First-principles data

Q: What does r2SCAN+rVV10 with HSE06 band edges give for a CaMg$_2$Sb$_2$(0001) (P-3m1)/La$_2$SiO$_5$(010) (P2$_1$/c) junction?
A: The valence band offset ΔE$_v$ (positive if lower in the substrate) is 4.12 eV and the conduction band offset ΔE$_c$ (positive if lower in the substrate) is -0.94 eV.

Q: What does r²SCAN give for Ga$_2$AsP(001) with a Pd overlayer?
A: The energy per unit interface area is -1.31 J/m2.